Computed values

Q: What does HSE06 give for Va(F) (q = 0) in cubic AgTeF₆ (space group Fm-3m, no. 225) (32-atom cell, from the pure elements) (remark: doubtful: it includes the strain energy of another functional's geometry)?
A: The formation energy E_f is 1.12 eV.

Task: estimate the r²SCAN+rVV10 result for Va(Fe) (q = 0) in quadruple perovskite LuFe₄Cu₃O₁₂ (40-atom cell, from the pure elements) (remark: doubtful: it includes the strain energy of another functional's geometry).
Answer: formation energy E_f 4.84 eV

Q: What does PBEsol give for a neutral Ag vacancy (site 5 of 5) in Ag9Cu (space group Pmmm) (40-atom cell, Cu-rich)?
A: The formation energy E_f is 1.01 eV.

Q: What does r²SCAN+D3(BJ) give for Va(O) (q = 0) (site 2 of 2) in triclinic As₂OS₂ (space group P1, no. 1) (30-atom cell, from the pure elements)?
A: The formation energy E_f is 2.74 eV.

Q: What does r²SCAN+SOC give for Va(Rh) (q = 0) in tetragonal Rh₂Pt (space group I4/mmm, no. 139) (27-atom cell, Pt-rich)?
A: The formation energy E_f is 1.37 eV.

Task: estimate the SOGGA result for Va(Hf) (q = 0) in orthorhombic ScHfZr₆ (space group Amm2, no. 38) (32-atom cell, from the pure elements) (remark: doubtful: it includes the strain energy of another functional's geometry).
Answer: formation energy E_f 2.78 eV

Q: What does r2SCAN give for a neutral Mg vacancy (8-fold site) in Mg4Rh2AuCu (space group R-3m) (32-atom cell, from the pure elements)?
A: The formation energy E_f is 2.30 eV.

Q: What does r²SCAN+SOC give for Va(C) (q = 0) in hexagonal Zr₂AuC (space group P6₃/mmc, no. 194) (32-atom cell, from the pure elements) (remark: doubtful: it includes the strain energy of another functional's geometry)?
A: The formation energy E_f is 2.59 eV.